DFT results

| compound | symmetry | system | expt. | functional | remark | result |
|---|---|---|---|---|---|---|
| Cu7Cd | Fm-3m | uniaxially strained by +1.5% along [001] | - | r²SCAN | - | density 9.168 g/cm³; mean distance to the nearest neighbour 2.595 Å; shortest distance from Cd to its first shell of neighbours 2.595 Å; longest distance from Cd to its first shell of neighbours 2.622 Å; mean transverse strain -0.597 % |
| FeMn2Si2 | Immm | - | - | r²SCAN | - | density 5.842 g/cm³; mean distance to the nearest neighbour 2.350 Å; lattice constant a 3.756 Å; lattice constant b 4.941 Å; lattice constant c 6.796 Å; mean distance from the Mn site to its 15 nearest neighbours 2.788 Å |
| Ti2Ir2Co2CdGa | P-4m2 | - | - | r²SCAN | doubtful: the run may have ended in a false, metastable or unconverged electronic or spin state | density 11.62 g/cm³; mean distance to the nearest neighbour 2.601 Å; lattice constant a 4.138 Å; lattice constant c 6.507 Å; mean distance from the Cd site to its 8 nearest neighbours 2.698 Å |
| ordered Si0.5Ge0.5S2 | P1 | - | - | HSE | - | density 2.697 g/cm³; mean distance to the nearest neighbour 2.155 Å; lattice constant a 7.990 Å; lattice constant b 7.990 Å; lattice constant c 10.48 Å |
| C2Br3N | Cmc21 | at 3 GPa | - | HSE06+D3 | - | density 3.726 g/cm³; mean distance to the nearest neighbour 1.588 Å; mean distance from the Br site to its first shell of neighbours 1.926 Å |
| Ag2TaNbO6 | R3 | - | - | r²SCAN | - | density 7.981 g/cm³; mean distance to the nearest neighbour 2.023 Å; lattice constant a 5.528 Å; lattice constant c 13.81 Å; mean distance from the Ag site to its 6 nearest neighbours 2.587 Å |
| MoIrSi | Pnma | - | - | r²SCAN | - | density 12.41 g/cm³; mean distance to the nearest neighbour 2.400 Å; lattice constant a 6.182 Å; lattice constant b 3.868 Å; lattice constant c 7.079 Å; mean distance from the Ir site to its 4 nearest neighbours 2.393 Å |
| NiFe | P4/nmm | - | NiFe (tetrataenite, P4/mmm): density 8.275 g/cm³ (calculated from cell) | GGA-PBEsol | - | density 8.875 g/cm³; mean distance to the nearest neighbour 2.442 Å; lattice constant a 2.442 Å; lattice constant c 7.185 Å; mean distance from the Ni site to its 8 nearest neighbours 2.456 Å |
| CrRh2Ge | I4/mmm | - | - | GGA-PBEsol | - | density 10.34 g/cm³; mean distance to the nearest neighbour 2.622 Å; lattice constant a 3.875 Å; lattice constant c 7.066 Å; mean distance from the Ge site to its 12 nearest neighbours 2.661 Å |
| TiRh7 | Fm-3m | +1% (110) biaxial strain | - | r²SCAN | - | density 11.38 g/cm³; mean distance to the nearest neighbour 2.678 Å; shortest distance from Ti to its first shell of neighbours 2.678 Å; longest distance from Ti to its first shell of neighbours 2.720 Å; strain normal to the (110) plane -0.562 % |
| MgZn4S3Se2 | Imm2 | - | - | HSE | - | density 4.121 g/cm³; mean distance to the nearest neighbour 2.394 Å; lattice constant a 3.938 Å; lattice constant b 3.949 Å; lattice constant c 27.98 Å; mean distance from the Mg site to its 4 nearest neighbours 2.492 Å |
| Ni3AuInBi | P-6m2 | - | - | r²SCAN | - | density 11.67 g/cm³; mean distance to the nearest neighbour 2.580 Å; lattice constant a 4.580 Å; lattice constant c 5.458 Å; mean distance from the Au site to its 11 nearest neighbours 2.876 Å |
| CS2 | P42/mnm | at 1.5 GPa | CS2 (Cmce) at ambient pressure: density 1.554 g/cm³ | r²SCAN+D3(BJ) | - | density 1.838 g/cm³; mean distance to the nearest neighbour 1.548 Å; shortest distance from C to another atom 1.548 Å |
| YTi2Ru3 | P4/mmm | - | - | r²SCAN | - | density 8.399 g/cm³; mean distance to the nearest neighbour 2.699 Å; lattice constant a 3.144 Å; lattice constant c 9.757 Å; mean distance from the Ti site to its 8 nearest neighbours 2.673 Å |
| HfPdAg | I4mm | - | - | r²SCAN | - | density 12.43 g/cm³; mean distance to the nearest neighbour 2.806 Å; lattice constant a 3.463 Å; lattice constant c 8.752 Å; mean distance from the Hf site to its 10 nearest neighbours 2.859 Å |
| ordered Al0.5In0.5S | R-3m | - | - | r²SCAN | - | density 4.191 g/cm³; mean distance to the nearest neighbour 2.619 Å; lattice constant a 3.543 Å; lattice constant c 22.51 Å; mean distance from the Al site to its 6 nearest neighbours 2.431 Å |